First-principles data

Formula & Space group & System & observed & Theory & Remark & Result \\
\hline
As2Te3 (arsenic telluride) & C2/m & atomically thin sheet, 2 layers & - & PBE+D3(BJ) & - & electron affinity 4.17 eV \\
NbAs2 & C2/m & (100) surface, 8.1 Å film & - & PET-MAD-S 1.6 (machine-learned potential) & - & surface energy 1.46 J/m² \\
Al2GaInN4 & Cm & (010) surface, 6.4 Å film & - & HSE06@PBE & - & ionization potential 6.46 eV \\
Mo2Se3Te & P3m1 & neutral Mo on the Se site (site 1 of 3), 24-atom cell, from the pure elements & - & vdW-DF-C09 & doubtful: it includes the strain energy of another functional's geometry & defect formation energy 5.21 eV \\
SiGeS4O12 & P-1 & - & - & SevenNet-l3i5 (machine-learned potential) & - & energy of formation -1.34 eV per atom \\
GeHfO4 & P2_1/m & (010) surface, 3.9 Å film & - & GGA-PBE & doubtful: it includes the strain energy of another functional's geometry & surface energy 0.44 J/m² \\
Heusler SnNi2V & Fm-3m & - & - & GGA-PBE & doubtful & density of states within about 0.4 eV of the Fermi level 1.187 states/eV per atom \\
ilmenite NiTiO3 & R-3 & - & ordered moment = 2.3 μB (for Ni, neutron diffraction) & HSE06 hybrid DFT & not the ground state & calculated widest gap near the Fermi level 3.901 eV; calculated gap between filled and empty levels 3.901 eV; largest spin moment on one atom 1.711 μB \\
HfO2 & - & (001) film, about 8 Å thick, with Ta for the outermost Hf & - & GGA-PBEsol & - & electron affinity 3.20 eV \\
SnSi & Pmma & - & - & DFT-LDA & - & density of states within about 0.2 eV of the Fermi level 0.093 states/eV per atom \\
AlGa2In2As5 & Cm & - & - & GGA-PBEsol & - & lattice constant a 7.147 Å; lattice constant b 4.130 Å; lattice constant c 17.08 Å \\
white tin (tin) & - & (001) surface, 6.5 Å film & Sn (I41/amd): work function = 4.35 eV & GGA-PBE & - & work function 4.11 eV \\
SnGe & Imm2 & (010) surface, 13.1 Å film, hydrogen-capped & - & GGA-PBEsol & - & electron affinity 4.08 eV \\
SrBa3S4 & Pm-3m & neutral Sr self-interstitial, 32-atom cell & - & WC & doubtful: the moment doesn't fit the electron count, so bands are partly filled on this k-mesh & net spin moment of the cell 1.216 μB; largest spin moment on one atom 0.222 μB \\
Ba3N & P-31m & neutral Ba vacancy, 24-atom cell, Ba-rich & - & r2SCAN meta-GGA & - & defect formation energy 0.90 eV \\
VGaBa2O6 & Fm-3m & - & - & PET-MAD-S 1.6 (machine-learned potential) & - & volume 12.3 Å³ per atom \\
Ni4MoV & C2/m & - & - & GGA-PBE & - & shortest distance between two atoms 2.503 Å \\
Bi2Sn6AuPd & P2 & (001) surface, 5.9 Å film & - & r2SCAN meta-GGA & doubtful & work function 3.88 eV \\
rock-salt HfN & Fm-3m & - & formation enthalpy = -88.2 kcal/mol (B1, 298 K) & GGA-PBE & - & energy of formation -1.73 eV per atom \\
InGa2AlP3Sb & Pm & - & - & GGA-PBEsol & - & energy of mixing from In3AlP3Sb and Ga3AlP3Sb in the R3m structure 19.84 meV/atom \\
WSSe & R3m & atomically thin sheet, 2 layers & - & PBE+D3(BJ) & - & cleavage energy 0.63 J/m² \\
W3Ta2CN4 & P-6m2 & S on the C site, 1 in 4 & - & GGA-PBE & doubtful: it includes the strain energy of another functional's geometry & substitution energy 0.86 eV \\
WGeSi & I4mm & (110) surface, 9.2 Å film & - & GGA-PBE & doubtful: it includes the strain energy of another functional's geometry & surface energy 1.92 J/m² \\
Li2NbBiO6 & R3 & Hf substituting for Nb, 1 in 4 & - & LDA+U & - & net spin moment of the cell 0.963 μB; largest spin moment on one atom 0.093 μB \\
Sn4PbSeTe4 & Fmm2 & Sb on the Te site (site 2 of 4), 1 in 12 & - & SevenNet-0 (machine-learned potential) & doubtful & substitution energy 0.84 eV \\
alpha-magnesium hydride & - & - & - & GGA-PBEsol & - & calculated band gap 3.48 eV \\
ZrMg & R-3m & (11-20) surface, 10.6 Å film & - & optB88-vdW & - & work function 3.61 eV \\
rock salt sodium fluoride & Fm-3m & (001) surface, 11.7 Å film & - & GGA-PBEsol & - & surface energy 0.32 J/m² \\
ScGe2NbTe8 & Cm & - & - & PET-OMAD-S (machine-learned potential) & - & energy of formation -0.40 eV per atom \\
TiN (titanium nitride) & - & (001) surface, 14.9 Å film & TiN (Fm-3m): work function = 4.7 eV & GGA-PBEsol & - & work function 2.99 eV \\
scheelite-type calcium tungstate & - & - & formation enthalpy = -392.5 kcal/mol (298 K) & DFT-LDA & - & energy of formation -2.97 eV per atom \\
D019 WCo3 & P63/mmc & (0001) surface, 4.1 Å film & - & GGA-PBE & - & net moment 0.48 μB per atom \\